Calculations on tetragonal BaNd2ZnO5 (I4/mcm) with a learned potential, on slabs that it relaxed and DFT didn't yield a ⟨γ⟩_Wulff (MLIP-relaxed slabs, not DFT-relaxed) of 1.25 J/m^2, a percentage area of the dominant form in the equilibrium habit, from slabs optimised with a machine-learned interatomic potential and not DFT of 25 %, a Wulff shape flatness (MLIP-relaxed slabs, no DFT relaxation) of 1.03, an equilibrium morphology elongation (slabs optimised with an ML potential, not with DFT) of 1 and an equilibrium morphology sphericity (slabs optimised by ML potential, not by DFT) of 0.96.

Calculations on tetragonal Cu4ZrTe4 (I-42m) with r2SCAN+rVV10 yield an incompressibility of 60 GPa.

With r2SCAN+rVV10, we obtain for monoclinic Ag2HgSnTe2S2 (C2) a crystallographic density D_x of 6.29 g/cc, a formation energy with respect to competing phases of 60 meV per atom and an E_coh of 2.92 eV/atom.

Measurements on KCl (Fm-3m) find an electron affinity of 0.413 eV and an ionisation energy of 8.72 eV (photoelectric threshold). Calculations on a (100) slab of rock-salt KCl with r2SCAN+rVV10 yield an E_vac − E_CBM (semilocal DFT) of 0.79 eV and an ionization potential (semilocal DFT) of 6.60 eV.

With r²SCAN, we obtain for triclinic YWN2 (P-1) an E_f of -1.07 eV/atom.

With r²SCAN, we obtain for orthorhombic InMoO4 (Cmmm) (remark: the magnetic order is undecided) a total magnetic moment per atom of 0.17 μB per atom.

With r²SCAN, we obtain for Y5Pt2O12 (C2/m) a crystallographic density D_x of 6.77 g/cc, a formation energy with respect to competing phases of 33 meV per atom, an E_coh of 6.27 eV/atom and a DOS at the Fermi level of 0.29 per eV per atom.

Calculations on a manganese-for-zirconium substitution (Mn(Zr)) in 1T-ZrS2 with r2SCAN+rVV10, against HSE06's band edges yield an acceptor level above the VBM of 1.00 eV and a trap depth of the deepest defect level, relative to the nearest band edge of 0.68 eV.

Calculations on a (110) slab of tetragonal Zr3Si (P4_2/n) with r²SCAN (remark: on the second side of (110), with the saddle 0.35 eV below the gas) yield a dissociative adsorption barrier of gas-phase H2 (r2SCAN) of 0 eV.

With r²SCAN, we obtain for a (311) slab of cubic ZrAl2 (Fd-3m) a surface formation energy of 1.79 J/m^2.

Calculations on tetragonal LaAgOTe (P4/nmm) with HSE yield a calculated bandgap of 2.47 eV.

With HSE, we obtain for orthorhombic Bi2SiO5 (Cmc2_1) a calculated lowest direct bandgap of 4.02 eV and a calculated E_gap with SO coupling of 3.69 eV.

With r2SCAN+DMFT at 600 K with a fixed double counting, we obtain for Cr3Te4 (C2/m) (double counting: fixed, kelvin: 600) a magnetic-ion character at the poorer band edge in DMFT, set to 0 if gapless or if a wide band determines the gap of 0.00 %.

With r²SCAN, we obtain for Ti18BC15 (C2/m) a crystallographic density D_x of 4.73 g/cc, an E_coh of 6.97 eV/atom and a DOS at the Fermi level of 0.169 per eV per atom.

Calculations on orthorhombic Mg2Cd3Se5 (Cmc2_1) with DD-r2SCANH with spin-orbit coupling yield a DD-r2SCANH minimum direct gap minus fundamental gap of 0.00 eV.

Calculations on orthorhombic ZrTi4N6 (Cmcm) with r²SCAN yield an elongation of the Wulff shape of 1.08, an equilibrium crystal shape (ECS) flatness of 1.01, a percentage of total facet area from the dominant form in the equilibrium morphology of 35 %, an average surface energy γ_avg of the Wulff particle of 1.73 J/m^2 and an energy of formation of a 5 nm nanocrystal of -1.683 eV/atom.

Calculations on Ni7Ge4 (Cmcm) with r²SCAN yield an average energy of a set of vacancies of 0.23 eV.

Calculations on Ag16Mg7TeO32 (I-4) with GGA-PBEsol yield a total magnetic moment per atom of 0.00 μB per atom.

Calculations on hexagonal ZrSbH (P-6m2) with HSE06 with spin-orbit coupling yield a spin–orbit lowering of the HSE06 gap E_g of 0.06 eV.

Calculations on rhombohedral CdIn4P4Se (R3m) with the study of doping limits (r2SCAN, against HSE06's band edges) yield an n-type doping limit below the CBM of -0.20 eV and an E_pin(p-type) − E_VBM of 0.48 eV.

Calculations on Cu2HfSe3 (C2/m) with DD-r2SCANH with spin-orbit coupling yield a calculated bandgap of 1.25 eV.

Calculations on monoclinic PdTiTe2 (P2_1/c) with r2SCAN+rVV10 yield an elastic shear modulus of 15 GPa and a Young's modulus E of 38 GPa.

Calculations on a (103) slab of tetragonal TiWCu (P4/nmm) with r²SCAN yield a work function φ of 4.49 eV.

Experimentally, InAs (F-43m) has a band gap of 0.36 eV (cubic, 300 K). Calculations on zinc-blende InAs with HSE yield a calculated bandgap of 0.43 eV.